Calculated properties

At the r2SCAN level, a Zn atom (bonded to 5 O; 3.02 Å from the defect) at an O vacancy (charge 0; the missing O was bonded to 3 In and 1 Zn; nearest metals Zn at 1.6 Å, In at 2.0 Å, In at 2.3 Å, In at 2.5 Å and Zn at 3.0 Å) in amorphous-phase InGaZnO4 (remark: not checked against measurements; a learned potential made the glass; with the core hole its sign may differ) shows a Zn 1s binding energy shift in the initial-state approximation, relative to the Zn mean in the pristine film of 0.06 eV and a change in the atom's initial-state Zn 1s binding energy on introducing the defect of 0.04 eV. According to r2SCAN, a Zn atom (bonded to 4 O; 2.48 Å from the defect) at interstitial H (charge -1; as a hydroxyl; nearest metals Zn at 2.5 Å, Zn at 2.5 Å, Zn at 2.5 Å, Zn at 2.6 Å and Zn at 3.1 Å) in amorphous InGaZnO_x (In/Ga/Zn molar ratio 1/1/4) (remark: not checked against measurements; a learned potential made the glass; metals trap two of the electrons, and in HSE06 such forms are almost never as stable as charge +1; without the cell's charged background, about 0.2 eV higher per unit of positive charge; with the core hole its sign may differ) has a Zn 1s binding energy shift in the initial-state approximation, relative to the Zn mean in the pristine film of -0.11 eV and a change in the atom's initial-state Zn 1s binding energy on introducing the defect of 0.30 eV.